hybrid DFT (HSE06) predicts that Sn-for-Ga substitution with extra F near the interface of a-SiO<sub>2</sub> capping a-InGaZnO<sub>4</sub> (model 2) (6.3 Å from interface 1 on the amorphous InGaZnO<sub>4</sub> side) (remark: one site in one model) has a total spin magnetisation in charge state 0 of 0.00 μB.
hybrid DFT (HSE06) gives an O vacancy with added NH near the interface of amorphous Al<sub>2</sub>O<sub>3</sub> on amorphous InGaZnO<sub>4</sub> (0.2 Å from interface 1 on the amorphous InGaZnO<sub>4</sub> side) (remark: one site in one model) a total spin magnetisation in charge state 0 of 0.00 μB.
hybrid DFT (HSE06) predicts that Sn_Ga with added H near the a-HfO<sub>2</sub>/a-InGaZnO<sub>4</sub> interface (2.9 Å from interface 1 on the amorphous InGaZnO<sub>4</sub> side) (remark: one site in one model) has a total spin magnetisation in charge state +2 of 0.00 μB.
hybrid DFT (HSE06) gives missing O atom with 2 F atoms added, near the boundary of amorphous HfO<sub>2</sub> on amorphous In<sub>3</sub>GaZn<sub>2</sub>O<sub>8</sub> (0.1 Å from interface 1 on the amorphous HfO<sub>2</sub> side) (remark: one site in one model) a total spin magnetisation in charge state 0 of 0.00 μB.
rev-vdW-DF2 on r2SCAN+rVV10 geometries predicts that B/SiO<sub>2</sub> (one atom on a pristine free-standing hexagonal bilayer) (position: landing site) has a net spin magnetisation of 1 μB.
hybrid DFT (HSE06) gives a Si dangling bond (backed by two Si and one O) with B in place of the Si near the interface of Al2O3 on Si(001) (0.6 Å into the silicon from its lower (001) interface with Al<sub>2</sub>O<sub>3</sub> (interface 2)) (remark: one site in one model) a total spin magnetisation in charge state -1 of 1 μB, a shortest bond length of the B atom, to O, charge state -1 of 1.531 Å, a partial charge of the boron atom from intrinsic atomic orbitals, charge state -1 of -0.31 e and a largest Hirshfeld-projected spin on any one atom, an B atom, charge state -1 of 0.41 μB.
hybrid DFT (HSE06) predicts that a-ZrO<sub>2</sub>/a-Al<sub>2</sub>O<sub>3</sub> interface with a nearby oxygen vacancy (1.8 Å from interface 1 in a-ZrO<sub>2</sub>, coordinated by 4 Zr) (remark: one site in one model) has a total spin magnetisation in charge state 0 of 0.00 μB and a shortest Zr-Zr distance across the vacancy in charge state 0 of 3.15 Å.
hybrid DFT (HSE06) gives Y adsorbed on free-standing monolayer 1T-SnS<sub>2</sub> (remark: a carrier spreads over the cell; such sites, shapes and spins missed their lab check) a M<sub>tot</sub> (spin only, q = 0) of 1 μB, a nearest-neighbor distance of the Y atom (to S) in the 0 charge state of 2.57 Å, a vertical height of Y above the outermost atomic layer of the monolayer, charge state 0 of 0.96 Å and a Bader charge of Y for the defect in charge state 0 of 1.86 e.
hybrid DFT (HSE06) predicts that Cu_ad on free-standing ML phosphorene (remark: such sites, shapes and spins missed their lab check) has a M<sub>tot</sub> (spin only, q = +1) of 0.0 μB, a nearest-neighbor distance of the Cu atom (to P) in the +1 charge state of 2.23 Å, a vertical height of Cu above the outermost atomic layer of the monolayer, charge state +1 of 1.05 Å, a Bader charge of Cu for the defect in charge state +1 of 0.40 e, a M<sub>tot</sub> (spin only, q = 0) of 1 μB and a nearest-neighbor distance of the Cu atom (to P) in the 0 charge state of 2.23 Å.
hybrid DFT (HSE06) gives a dangling bond on a Si atom back-bonded to three Si atoms, with O added, near the interface between HfO<sub>2</sub> and Si(001) (0.6 Å below the upper HfO<sub>2</sub>/Si(001) interface (interface 1), in the Si) (remark: one site in one model; the passivant also bonds to other atoms) a total spin magnetisation in charge state -1 of 0.00 μB, a shortest bond length of the O atom, to Si, charge state -1 of 1.598 Å and a partial charge of the oxygen atom from intrinsic atomic orbitals, charge state -1 of -0.87 e.
hybrid DFT (HSE06) predicts that Ga-site Sn in free-standing GaS single layer (remark: such sites, shapes and spins missed their lab check) has a M<sub>tot</sub> (spin only, q = +1) of 0.0 μB, a nearest-neighbor distance of the Sn atom (to S) in the +1 charge state of 2.45 Å, a Bader charge of Sn for the defect in charge state +1 of 1.05 e, a M<sub>tot</sub> (spin only, q = 0) of 1 μB, a nearest-neighbor distance of the Sn atom (to S) in the 0 charge state of 2.54 Å and a Bader charge of Sn for the defect in charge state 0 of 0.89 e.
hybrid DFT (HSE06) gives W on In's site with added H near the interface of amorphous Al2O3 on bixbyite In2O3(001) (6.6 Å into the bixbyite In2O3 from interface 1) (remark: one site in one model) a total spin magnetisation in charge state +1 of 1 μB and a largest Hirshfeld-projected spin on any one atom, an W atom, charge state +1 of 0.79 μB.
hybrid DFT (HSE06) gives Cl adsorbed on free-standing monolayer 1T-ZrS<sub>2</sub> (remark: such sites, shapes and spins missed their lab check) a M<sub>tot</sub> (spin only, q = +1) of 0.0 μB, a nearest-neighbor distance of the Cl atom (to S) in the +1 charge state of 2.00 Å, a vertical height of Cl above the outermost atomic layer of the monolayer, charge state +1 of 1.91 Å, a Bader charge of Cl for the defect in charge state +1 of -0.17 e, a M<sub>tot</sub> (spin only, q = 0) of 1 μB and a nearest-neighbor distance of the Cl atom (to Zr) in the 0 charge state of 2.59 Å.
hybrid DFT (HSE06) gives a Si vacancy near the interface of HfO2/SiO2 on Si0.75Ge0.25(001) strained to Si (7.3 Å into the Si0.75Ge0.25 from interface 1, the upper (001) face of Si0.75Ge0.25 against SiO2, at a site bonded to 2 Ge + 2 Si) (remark: one site in one model) a total spin magnetisation in charge state -2 of 0.00 μB and a shortest Si–Ge separation across the vacancy, charge state -2 of 2.77 Å.
hybrid DFT (HSE06) gives Se-site B in free-standing InSe single layer (remark: such sites, shapes and spins missed their lab check) a M<sub>tot</sub> (spin only, q = 0) of 1 μB, a nearest-neighbor distance of the B atom (to In) in the 0 charge state of 2.20 Å, a Bader charge of B for the defect in charge state 0 of -0.76 e, a M<sub>tot</sub> (spin only, q = -1) of 0.0 μB, a nearest-neighbor distance of the B atom (to In) in the -1 charge state of 2.17 Å and a Bader charge of B for the defect in charge state -1 of -0.77 e.
hybrid DFT (HSE06) predicts that Nb on Hf's site beside a vacancy of S in free-standing monolayer 1T-HfS2 (remark: such sites, shapes and spins missed their lab check) has a M<sub>tot</sub> (spin only, q = +2) of 1 μB, a nearest-neighbor distance of the Nb atom (to S) in the +2 charge state of 2.25 Å, a Bader charge of Nb for the defect in charge state +2 of 1.84 e, a M<sub>tot</sub> (spin only, q = +1) of 2 μB, a nearest-neighbor distance of the Nb atom (to S) in the +1 charge state of 2.34 Å and a Bader charge of Nb for the defect in charge state +1 of 1.68 e.
hybrid DFT (HSE06) predicts that interstitial H near the interface of SiO2 on 4H-SiC(1-100) (2.3 Å into the amorphous SiO2 from interface 1, bonded to 1 O at charge +1, bonded to 1 O at charge -1) (remark: one site in one model; its depth differs with its charge) has a total spin magnetisation in charge state +1 of 0.00 μB, a shortest bond length of the H atom, to O, charge state +1 of 0.999 Å and a partial charge of the hydrogen atom from intrinsic atomic orbitals, charge state +1 of 0.40 e.
hybrid DFT (HSE06) predicts that substitutional defect Au_Mo in an unsupported 2H-MoS<sub>2</sub> sheet one monolayer thick (remark: the spin is unsure; may be a broken-symmetry spin state; such sites, shapes and spins missed their lab check) has a M<sub>tot</sub> (spin only, q = +1) of 0.0 μB and a M<sub>tot</sub> (spin only, q = -1) of 0.0 μB.
r2SCAN+rVV10 gives one helium atom on free-standing single-layer hexagonal BN containing a single nitrogen vacancy (the relaxed defect's two sides differ, and one is called the upper, in its physisorption well on the upper side) a net spin magnetisation of 1 μB.
hybrid DFT (HSE06) gives Ta on W's site in free-standing monolayer WSSe (Janus 2H) (remark: the spin is unsure; such sites, shapes and spins missed their lab check) a M<sub>tot</sub> (spin only, q = +1) of 2 μB.
hybrid DFT (HSE06) predicts that a threefold-coordinated Ge atom with one dangling bond and three Ge neighbours, near the interface between GeO<sub>2</sub> and Ge(001) (model no. 2) (0.0 Å on the germanium side of interface no. 2) (remark: one site in one model) has a total spin magnetisation in charge state +1 of 0.00 μB, a nearest-neighbour distance of the Ge atom (Ge–Ge), q = +1 of 2.44 Å and a partial charge of the germanium atom from intrinsic atomic orbitals, charge state +1 of 0.16 e.
hybrid DFT (HSE06) predicts that an O vacancy near the interface of amorphous Al2O3 on amorphous InGaZn4O7 (1.3 Å into the amorphous Al2O3 from interface 2, at a site bonded to 2 Al + 1 In) (remark: one site in one model) has a total spin magnetisation in charge state +2 of 0.00 μB and a shortest Al-Al distance across the vacancy in charge state +2 of 4.13 Å.
hybrid DFT (HSE06) gives near-interfacial nitrogen vacancy in the Si<sub>3</sub>N<sub>4</sub>/Si(001) system (3.2 Å from interface 1 in a-Si<sub>3</sub>N<sub>4</sub>, coordinated by 3 Si) (remark: one site in one model) a total spin magnetisation in charge state 0 of 1 μB, a shortest Si-Si distance across the vacancy in charge state 0 of 2.58 Å and a largest Hirshfeld-projected spin on any one atom, an Si atom, charge state 0 of 0.57 μB.
hybrid DFT (HSE06) predicts that missing O atom near the interface of an Al<sub>2</sub>O<sub>3</sub> film on GaN(0001) (interface 1: amorphous Al<sub>2</sub>O<sub>3</sub> on the (0001) Ga-terminated face of GaN, site 1.1 Å into the Al<sub>2</sub>O<sub>3</sub>, bonded to 2 Al + 1 Ga) (remark: one site in one model) has a total spin magnetisation in charge state +1 of 1 μB, a shortest Ga–Al separation across the vacancy, charge state +1 of 3.42 Å and a largest Hirshfeld-projected spin on any one atom, an Ga atom, charge state +1 of 0.46 μB.
hybrid DFT (HSE06) gives a Si dangling bond (backed by three Si, a centre of the Pb family) near the interface of SiO<sub>2</sub> on (110) silicon (0.9 Å on the silicon side of interface no. 2) (remark: one site in one model) a total spin magnetisation in charge state 0 of 1 μB, a nearest-neighbour distance of the Si atom (Si–Si), q = 0 of 2.294 Å, a partial charge of the silicon atom from intrinsic atomic orbitals, charge state 0 of -0.12 e and a largest Hirshfeld-projected spin on any one atom, an Si atom, charge state 0 of 0.54 μB.
rev-vdW-DF2 on r2SCAN+rVV10 geometries gives H/SiO<sub>2</sub> (one atom on a pristine free-standing hexagonal bilayer) (at the transition state for permeation) a net spin magnetisation of 1 μB.
hybrid DFT (HSE06) predicts that nitrogen atom replacing selenium in a free-standing 1T-HfSe<sub>2</sub> monolayer (remark: a carrier spreads over the cell; such sites, shapes and spins missed their lab check) has a M<sub>tot</sub> (spin only, q = 0) of 1 μB, a nearest-neighbor distance of the N atom (to Hf) in the 0 charge state of 2.04 Å and a Bader charge of N for the defect in charge state 0 of -1.67 e.
hybrid DFT (HSE06) gives an O vacancy with 2 N in place of 2 O beside it near the interface of amorphous Al<sub>2</sub>O<sub>3</sub> on amorphous In<sub>3</sub>GaZn<sub>2</sub>O<sub>8</sub> (0.4 Å from interface 1 on the amorphous In<sub>3</sub>GaZn<sub>2</sub>O<sub>8</sub> side) (remark: one site in one model) a total spin magnetisation in charge state +3 of 1 μB and a largest Hirshfeld-projected spin on any one atom, an N atom, charge state +3 of 0.55 μB.
hybrid DFT (HSE06) gives a-Al<sub>2</sub>O<sub>3</sub>/a-InGa<sub>3</sub>Zn<sub>2</sub>O<sub>8</sub> interface with a nearby oxygen vacancy (1.6 Å from interface 2 in a-InGa<sub>3</sub>Zn<sub>2</sub>O<sub>8</sub>, coordinated by 1 Ga and 2 Zn) (remark: one site in one model) a total spin magnetisation in charge state 0 of 0.00 μB and a shortest Zn-Zn distance across the vacancy in charge state 0 of 2.48 Å.
hybrid DFT (HSE06) predicts that Se-site F in free-standing GaSe single layer (remark: such sites, shapes and spins missed their lab check) has a M<sub>tot</sub> (spin only, q = -1) of 0.0 μB, a nearest-neighbor distance of the F atom (to Ga) in the -1 charge state of 1.87 Å and a Bader charge of F for the defect in charge state -1 of -0.81 e.
hybrid DFT (HSE06) predicts that substitutional defect Zr_Mo in an unsupported 2H-MoSe<sub>2</sub> sheet one monolayer thick (remark: the spin is unsure; such sites, shapes and spins missed their lab check) has a M<sub>tot</sub> (spin only, q = +1) of 3 μB and a M<sub>tot</sub> (spin only, q = 0) of 2 μB.
hybrid DFT (HSE06) gives near-interfacial V_O defect with one N atom added, a-HfO<sub>2</sub> on a-In<sub>2</sub>O<sub>3</sub> (1.0 Å from interface 1 on the amorphous HfO<sub>2</sub> side) (remark: one site in one model) a total spin magnetisation in charge state +3 of 2 μB, a shortest bond length of the N atom, to O, charge state +3 of 1.227 Å, a partial charge of the nitrogen atom from intrinsic atomic orbitals, charge state +3 of -0.15 e and a largest Hirshfeld-projected spin on any one atom, an N atom, charge state +3 of 0.97 μB.